Computed values

the process TeF5(g) + e⁻ → TeF4(g) + F⁺(g) + 2e⁻ was studied in ωB97M-V//ωB97X-D3(BJ) (remark: not checked against measurements), where its thermochemical threshold at 0 K equals 19.10 eV.

an M-phase (P21/c) ZrO2 (111) film with 5 layers of metal ions and vacuum on both sides (O → 2 F substitution, 4 per 49 Å² on each side) was studied in r2SCAN+rVV10 (remark: not checked against measurements), where its mean bond length of F bound to 3 cations (inside the film) equals 2.29 Å and its mean Bader charge of F bound to 3 cations (inside the film) equals -0.80 e.

an isolated neutral S–La atom pair (lowest-energy state found, separate α and β spatial orbitals) was studied in scalar-relativistic r2SCAN, where its net number of unpaired spins at a separation of 1.3 Å equals 3, its net number of unpaired spins at a separation of 1.6 Å equals 1, its net number of unpaired spins at a separation of 1.8 Å equals 1, its net number of unpaired spins at a separation of 2 Å equals 1 and its net number of unpaired spins at a separation of 2.2 Å equals 1.

The Hf primary knock-on atom (PKA) in HfO2 (monoclinic baddeleyite structure, axes a < b < c, β = 99°, bonded to 7 O, 192-atom cell at 0 K, kicked along [1 0.27 -0.19], 39° from pointing at a bonded neighbour, on a line that passes 0.9 Å from the O atom 4.3 Å ahead) was studied in r2SCAN molecular dynamics, where its largest single-atom E_kin excluding the struck atom, following a recoil of 35.7 eV equals 2.2 eV.

Within harmonic transition-state theory on optB88-vdW//rev-vdW-DF2, the bond scission of adsorbed CH3CHOH that gives CH2CHOH* and H* on cobalt (0001) (remark: the same calculation in rev-vdW-DF2 missed its lab check on barriers) is found to have a log₁₀ of the forward rate constant kf (s⁻¹) at 200 °C of 9.3, a log₁₀ of the forward rate constant kf (s⁻¹) at 300 °C of 10.0, a log₁₀ of the forward rate constant kf (s⁻¹) at 400 °C of 10.4 and a log10 of the reverse rate coefficient in s⁻¹ per surface site at 300 °C, for unit coverages of the reacting species of 6.9.

cubic SiC (3C, F-43m) with 3.12% of the silicon atoms replaced by aluminum (1.5×10²¹ cm⁻³) (periodic neutral impurities, r2SCAN lattice of the undoped host, spin-orbit coupling neglected) was studied in LAK on r2SCAN geometries (remark: not checked against measurements), where its no. of itinerant holes per dopant atom equals 1.

Within r2SCAN+rVV10, CO2 on amorphous Al2O3 (7.2 F per nm²) (non-dissociative adsorption, θ = 0.90 nm⁻²) (remark: one small patch, and a learned potential made the glass; the surface is metastable, as it has a lower form) is found to have a net charge of the adsorbed species by Bader partitioning of 0.01 e and an adsorbate-induced shift of the vacuum level of -0.58 eV.

A Ga atom (bonded to 4 O; 2.42 Å from the defect) (the higher in coupling of 2 such) at interstitial H (charge -1; as a hydroxyl; nearest metals Ga at 2.4 Å, Ga at 2.4 Å, Ga at 2.4 Å, Ga at 2.5 Å and Ga at 2.8 Å) in amorphous InGaZnO_x (In/Ga/Zn molar ratio 1/4/1) was studied in HSE06 on r2SCAN geometries (remark: such values missed their lab check; a learned potential made the glass; it may ionize in a larger cell; metals trap two of the electrons, and in HSE06 such forms are almost never as stable as charge +1), where its ⁷¹Ga QCC (C_Q) equals 6.5 MHz.

gaseous ZrFCl2 (name: dichlorofluorozirconium) was studied in ωB97X-D3(BJ), where its Zr partial atomic charge (Hirshfeld) equals 0.68 e, its F partial atomic charge (Hirshfeld) equals -0.26 e, its q_Hirshfeld per Cl atom equals -0.21 e, its Hirshfeld spin on Zr equals 0.96, its Hirshfeld spin on F equals 0.01 and its Hirshfeld spin on each Cl equals 0.01.

the reaction of the GaN model cluster Ga(OH)2(H2O)-NHGa(OH)2(H2O) with HF2⁻ and NH4⁺ in water that breaks the Ga–N bond (3 extra explicit H2O, [preassociated etchant] = 1 M, via initial coordination of the entering group to the metal) was studied in ωB97M-V/SMD//B3LYP-D4 (remark: this method missed its lab check; includes the metal's uptake of water; the metal may hold too few waters; forms with a further bridge, which can be much lower, were left out), where its G(reactant complex) − G(separated reactants) at 25 °C equals -7.4 kJ mol⁻¹, its ΔG‡(TS1) vs. separated reactants (Ga–F formation, 25 °C) equals 9.4 kJ mol⁻¹, its ΔG(INT1) at 25 °C relative to separated reactants (scissile bond intact, incoming non-water ligand coordinated to the metal) equals -20.8 kJ mol⁻¹, its Gibbs energy of the Ga–F bond-forming transition state (TS2) at 25 °C measured from the reactants at infinite separation equals 0.1 kJ mol⁻¹, its G_rel of intermediate 2 after coordination of a new non-water ligand to the metal and before bond cleavage (25 °C, reference: separated reactants) equals -39.4 kJ mol⁻¹ and its TS3 free energy vs. free reactants (Ga-N bond rupture, 25 °C) equals 14.1 kJ mol⁻¹.

An O atom (bonded to 1 In and 2 Ga; 3.19 Å from the defect) at interstitial H (charge -1; as a hydroxyl; nearest metals Ga at 2.4 Å, In at 2.5 Å, Ga at 2.8 Å, Ga at 2.9 Å and In at 3.0 Å) in amorphous InGaZnO_x (In/Ga/Zn molar ratio 1/2/1) was studied in r²SCAN (remark: such values missed their lab check; a learned potential made the glass; it may ionize in a larger cell; metals trap two of the electrons, and in HSE06 such forms are almost never as stable as charge +1; includes a lasting rearrangement of the glass), where its ¹⁷O quadrupolar coupling constant C_Q equals 6.10 MHz and its η (EFG) equals 0.09.

Within HSE06 on r2SCAN geometries, a Ga atom (bonded to 4 O; 1.91 Å from the defect) at an O vacancy (charge +2; the missing O was bonded to 2 In and 1 Ga; nearest metals Ga at 1.9 Å, In at 2.4 Å, In at 2.6 Å, Ga at 3.5 Å and Ga at 3.5 Å) in non-crystalline InGaZnO4 formed by cooling at 270 kelvin per picosecond (remark: such values missed their lab check; a learned potential made the glass) is found to have a ⁷¹Ga QCC (C_Q) of 37.0 MHz.

Within r²SCAN, interstitial N in Mo (space group Im-3m) (in the lowest form on its migration path) (remark: the same calculation in PBEsol missed its lab check) is found to have a minimum principal component of the elastic dipole tensor (positive = expansive) of 6.6 eV, a P2, elastic dipole tensor eigenvalue with P1 ≤ P2 ≤ P3 (positive for expansion) of 6.6 eV and a largest principal value of the elastic dipole tensor (positive for lattice expansion) of 26.9 eV.

Within a mean-field microkinetic model on RPBE//rev-vdW-DF2 (worse than guessing on published processes), thermal ALD of Ru on Ru(0001) using Ru(CH2CHCHCH2)(CO)3 and N2O (doses: 10 Pa for 2 s then 100 Pa for 10 s, with 5 s purges) (remark: this model missed its lab check; the precursor already loosens a ligand as it lands; the model has no sink for the precursor's carbon, so any that stays limits growth; no growth of Ru, with solid C favoured; that may be false, as this functional puts deposition too far uphill; not yet steady) is found to have a net Ru deposition per ALD cycle at 300 °C of 0.041 atoms/nm².

A defect pair of substitutional arsenic and the nitrogen interstitial in Si-I (lowest-energy configuration for each charge state) was studied in DD-r2SCAN, where its defect relaxation volume for q = 0 equals 10.4 Å^3, its minimum dE_f/dε over defect orientations for biaxial tensile strain in the (001) plane, charge state 0 equals -113 meV/%, its biaxial strain coefficient of the defect formation energy ((001) plane, tensile positive), highest value over all orientations, charge state 0 equals -19 meV/%, its strain derivative of the defect formation energy for uniaxial stress along [110] (tensile strain positive), charge state 0, minimum over defect orientations equals -99 meV/% and its dE_f/dε for uniaxial stress ∥ [110] (ε > 0 in tension, q = 0, max. over orientations) equals 15 meV/%.

A Zr atom (in Cl3Zr; bonded to 3 Cl, and to O of the surface) of reacted ZrCl4 (split into Cl3Zr (on O) and Cl (on Si)) on amorphous SiO2 surface at a coverage of 4.1 Si-CH3 groups per nm² (areal coverage of 0.69 per square nanometer) was studied in HSE06 ΔSCF on r2SCAN+rVV10 geometries (remark: its lab check passed, but had no case like this; one small patch, and a learned potential made the glass; its calibration, in a metal, may not carry over; other products may be lower; less sure for a transition metal in a compound), where its Zr 3d5/2 core-electron binding energy (CEBE) from the adsorbate-free substrate's vacuum level on a scale anchored to one measured line equals 187.89 eV.

Within rev-vdW-DF2, the elementary step CH3NH2* → CH3NH* + H* on the Ni-terminated (100) surface of δ-Ni2Si (axes b < a < c) is found to have a d(N–H) at the transition state for the bond being cleaved of 1.42 angstrom, a modulus of the imaginary harmonic frequency of the transition structure on a rigid slab of 1043 1/cm, a net Bader charge on the adsorbate in the activated complex of -0.29 e and an E_ZPE(TS) − E_ZPE(IS) of -0.18 eV.

Within PBE0-D3(BJ)//ωB97X-D3(BJ), the Co(CO)(PF3)⁻ + NO channel of dissociative attachment to Co(CO)(NO)(PF3) in the gas phase (remark: not checked against measurements; a ground state's spin is unsure) is found to have a thermochemical threshold at 0 K of 0.97 eV.

Within HSE06 on r2SCAN geometries, an In atom (bonded to 6 O; 3.88 Å from the defect) at interstitial H (charge -1; as H on metal; nearest metals Ga at 1.5 Å, Ga at 2.5 Å, In at 2.6 Å, In at 3.0 Å and In at 3.1 Å) in amorphous InGaZnO_x (In/Ga/Zn molar ratio 2/2/1) (remark: such values missed their lab check, which had only other elements; a learned potential made the glass; usually not the lowest form at this charge; includes a lasting rearrangement of the glass) is found to have a ¹¹⁵In NMR quadrupolar coupling parameter C_Q of 207 MHz.

Within LAK on r2SCAN geometries, an O atom (bonded to 3 In and 1 Zn at 1.96 to 2.24 Å) in amorphous InGaZnO_x (In/Ga/Zn molar ratio 10/1/1) (quenched sample no. 1, free of defects) (remark: such values missed their lab check; a learned potential made the glass) is found to have a ¹⁷O quadrupolar coupling constant C_Q of -1.54 MHz.

the gas-phase reaction HfCl(OMe)3 → Hf(OMe)3 + Cl was studied in a collision-limit estimate on ωB97M-V//PBE0-D3(BJ) (remark: not checked against measurements), where its upper bound on log10(k∞/s⁻¹) at 200 °C equals -38.8, its upper bound on log10(k∞/s⁻¹) at 300 °C equals -28.7 and its upper bound on log10(k∞/s⁻¹) at 400 °C equals -21.6.

an isolated neutral F–Ar atom pair (lowest-energy electronic solution found, vs. two non-interacting atoms) was studied in scalar-relativistic r2SCAN (remark: not checked against measurements), where its interatomic potential energy U(r) at r = 0.8 Å equals 82.26 eV, its interatomic potential energy U(r) at r = 0.9 Å equals 48.80 eV, its interatomic potential energy U(r) at r = 1 Å equals 30.04 eV, its interatomic potential energy U(r) at r = 1.1 Å equals 19.28 eV, its interatomic potential energy U(r) at r = 1.2 Å equals 12.85 eV and its interatomic potential energy U(r) at r = 1.3 Å equals 8.726 eV.

Within HISS, the carbon interstitial in zincblende Si0.5Ge0.5 (ordered-alloy cell, N↑ − N↓ equivalent to 1 μB with defect charge +1 and 0 μB with defect charge 0) (remark: such barriers missed their lab check, and real ones can be far lower) is found to have a classical electron-capture energy barrier from the crossing of the configuration-coordinate curves, initial charge +1 of 0.97 eV, a Marcus electron-capture barrier, q = +1 of 1.04 eV, a classical activation energy for hole capture at charge 0, from the CC diagram of 0.23 eV and a Marcus barrier for hole capture in charge state 0 of 0.17 eV.

Within transition-state theory on r2SCAN-D4//PBE0-D3(BJ), the gas-phase reaction MoOF3 + SiH4 → Mo(O)HF2 + SiH3F (remark: not checked against measurements) is found to have a log10 of the rate per molecule in s⁻¹ at a co-reactant partial pressure of 100 Pa and 200 °C of 0.2, a log10 of the rate per molecule in s⁻¹ at a co-reactant partial pressure of 100 Pa and 300 °C of 0.5 and a log10 of the rate per molecule in s⁻¹ at a co-reactant partial pressure of 100 Pa and 400 °C of 0.8.

Within r²SCAN, the S-decorated Si dangling bond with one back bond each to Ge, O and Si near the interface of the HfO2/SiO2 stack with Si0.75Ge0.25(001) coherently strained to Si (d = 0.6 Å into Si0.75Ge0.25, measured from interface 1 (SiO2 on the upper (001) face of Si0.75Ge0.25)) (remark: one site in one model; a metastable level in HSE06; a lower structure may be missing; the same calculation in HSE06 missed its lab check) is found to have a 0/-1 CTL relative to the Si0.75Ge0.25 VBM of 0.10 eV.

The [1-11] step on the (110) surface of AlNi (space group No. 221) (vicinal model: unreconstructed (5 4 -1), single-height steps, terrace width = 10.5 Å) was studied in RPBE on rescaled PBEsol geometries (remark: such dipoles came out smaller than the few measured ones), where its step-induced dipole moment μ per edge repeat (μ > 0 lowers the work function) equals 0.170 D.

the dissociation of SiHF2Cl⁻ into SiHFCl and F⁻ in the gas phase was studied in ωB97M-V//ωB97X-D3(BJ) (remark: not checked against measurements; the ion is at best metastable), where its dissociation energy D_0 equals 3.31 eV.

Within transition-state theory on ωB97M-V//r2SCAN+rVV10, tricarbonyl(trimethylenemethane)ruthenium adsorbed on amorphous Si2N2O with 1.7 NH2, 3.4 OH and 3.4 NH per nm² (1.18 nm² cell, gas at 10 Pa) (remark: not checked against measurements; one patch of a glass that a learned potential made; the slab has a lower form) is found to have a log10 of the equilibrium fractional coverage by the intact molecule at 250 °C, ignoring reactions of -6.6.

Within r2SCAN+rVV10//rev-vdW-DF2, Ru2P (space group No. 62) (remark: not checked against measurements; has imaginary modes) is found to have a harmonic formation enthalpy at 298 K relative to solid Ru and black P of -0.448 eV/atom.

Within LDA, polar orthorhombic Hf0.5Zr0.5O2 whose cation sites are 6.25% Gd and 3.12% Ti, with 1.56% of the O sites vacant to compensate (stress-free, single Zr15Hf14Gd2TiO63 special quasirandom structure, collective polarization reversal through the Pbcm intermediate with oxygen crossing the cation planes) (remark: not checked against measurements) is found to have a ΔEsw (switching barrier) of 137.9 meV per formula unit, an energy offset of the reversed-polarization state from the starting state, without dopant migration of 8.4 meV per formula unit and a c-axis spontaneous polarization, half the polarization change on switching of 67.4 μC/cm2.

the gas-phase reaction HfFCl3 → HfCl3 + F was studied in a collision-limit estimate on CCSD(T)//PBE0-D3(BJ) (remark: not checked against measurements), where its upper bound on log10(k∞/s⁻¹) at 200 °C equals -56.5, its upper bound on log10(k∞/s⁻¹) at 300 °C equals -43.7 and its upper bound on log10(k∞/s⁻¹) at 400 °C equals -34.8.

Within r2SCAN-D4//ωB97X-D3(BJ), the pre-reaction complex of the gas-phase ligand exchange VOCl3 + AlH3 → VH(O)Cl2 + AlH2Cl (2S+1 = 1) (remark: not checked against measurements) is found to have a relative enthalpy at 298 K (vs. separated reactants) of -79.7 kJ mol⁻¹.